DFT results

According to DFT-HSE06, interstitial C near the interface of SiO2 on 4H-SiC(1-100) (1.0 Å into the amorphous SiO2 from interface 2, bonded to 1 C + 1 O at charge +2, bonded to 1 C + 1 O + 1 Si at charge -2) (remark: one site in one model; a metastable level; includes a wider rearrangement of the stack; the defect moves or rebonds away from this site; not converged with the cell's size; this method missed its lab check) has a +1/0 trap level above the valence band edge of 4H-SiC of 0.01 eV, a +1/0 transition level below the CBM of 4H-SiC of 3.13 eV, a Fermi level above the amorphous SiO<sub>2</sub> VBM at which charge states +1 and 0 have equal formation energy of 2.48 eV and an E<sub>CBM</sub>(a-SiO<sub>2</sub>) − ε(+1/0) of 4.99 eV.